Simulation summary

compound  system  method  remark  result
hydroxylated wurtzite ZnO(10-10), with 3.0 terminal OH, 3.0 bridging OH and 3.0 H2O per nm²  -  HSE06 ΔSCF on r²SCAN+rVV10 geometries  its calibration, in a metal, may not carry over  core-level Zn 2p3/2 binding energy (interior line, about 6 Å deep, from the vacuum level, calibrated to one measured line) 1025.85 eV
bare amorphous InGaZnO4  surface Zn atom (bonded to 3 O, and to N of the adsorbate; 1.6 Å below the adsorbate-free surface's top heavy atom) beside intact adsorbed Sn(NMe2)4, coverage 0.86 per nm²  r²SCAN ΔSCF on r²SCAN+rVV10 geometries  its lab check passed, but had no case like this; one small patch, and a learned potential made the glass; its calibration, in a metal, may not carry over  core-level Zn 2p3/2 binding energy (from the vacuum level of the adsorbate-free surface, calibrated to one measured line) 1027.47 eV